First-principles data

Compound, Space group, Case, Theory, Result
WC-type ZrTe, -, +1.2% uniaxial strain along [0001], GGA-PBEsol, E_strained − E_unstrained 1.243 meV atom⁻¹; uniaxial tensile stress (negative in compression) 1.552 GPa
cubic Mg₂Si, -, -0.8% uniaxial strain along [111], WC, E_strained − E_unstrained 0.474 meV atom⁻¹; uniaxial tensile stress (negative in compression) -0.885 GPa
Mg₃Sb₂, P3̄m1, "+2% uniaxial strain along [11-20], other dimensions held", MACE-MPA-0 (machine-learned potential), E_strained − E_unstrained 2.074 meV atom⁻¹; uniaxial tensile stress (negative in compression) 1.208 GPa
rock-salt YS, -, +1% uniaxial strain along [110], PET-OMat-S (machine-learned potential), E_strained − E_unstrained 0.183 meV atom⁻¹; uniaxial tensile stress (negative in compression) 0.307 GPa
Na, Im-3m, +2.25% shear strain between [110] and [001], SevenNet-l3i5 (machine-learned potential), E_strained − E_unstrained 0.249 meV atom⁻¹; shear stress τ 0.097 GPa
hexagonal GaN, -, -2% biaxial strain in the (0001) plane, Tersoff (force field), E_strained − E_unstrained 12.35 meV atom⁻¹; mean in-plane normal stress in the tension-positive convention -8.880 GPa
wurtzite ZnTe, P63mc, "-3.6% biaxial strain in the (0001) plane, other dimensions held", PET-MAD-S 1.6 (machine-learned potential), E_strained − E_unstrained 28.96 meV atom⁻¹; mean in-plane normal stress in the tension-positive convention -4.902 GPa
wurtzite AlN, P6₃mc, +2% biaxial strain in the (0001) plane, MEAM (force field), E_strained − E_unstrained 8.468 meV atom⁻¹; mean in-plane normal stress in the tension-positive convention 5.909 GPa
AgZr₂, I4/mmm, "+1.5% biaxial strain in the (001) plane, other dimensions held", PET-OMat-S (machine-learned potential), E_strained − E_unstrained 5.658 meV atom⁻¹; mean in-plane normal stress in the tension-positive convention 2.752 GPa
B2NP, I-42d, +1.5% biaxial strain in the (110) plane, SevenNet-0 (machine-learned potential), E_strained − E_unstrained 3.718 meV atom⁻¹; mean in-plane normal stress in the tension-positive convention 4.644 GPa
hexagonal diamond Si, P63/mmc, +1.6% uniaxial strain along [11-20], rSCAN, E_strained − E_unstrained 2.848 meV atom⁻¹; uniaxial tensile stress (negative in compression) 2.826 GPa
cubic BAs, F4̄3m, -2.25% uniaxial strain along [110], GGA-PBEsol, E_strained − E_unstrained 6.931 meV atom⁻¹; uniaxial tensile stress (negative in compression) -7.313 GPa
InAlP2, P3m1, -3% biaxial strain in the (0001) plane, MACE-MPA-0 (machine-learned potential), E_strained − E_unstrained 23.84 meV atom⁻¹; mean in-plane normal stress in the tension-positive convention -5.564 GPa
Ti, P6/mmm, -1% biaxial strain in the (0001) plane, MEAM (force field), E_strained − E_unstrained 2.716 meV atom⁻¹; mean in-plane normal stress in the tension-positive convention -2.489 GPa
CaC₂, I4/mmm, "+2.4% biaxial strain in the (100) plane, other dimensions held", r²SCAN, E_strained − E_unstrained 9.692 meV atom⁻¹; mean in-plane normal stress in the tension-positive convention 3.945 GPa
AlB3N4, P-43m, +3.38% shear strain between [110] and [001], GFN1-xTB (tight binding), E_strained − E_unstrained 5.543 meV atom⁻¹; shear stress τ 7.259 GPa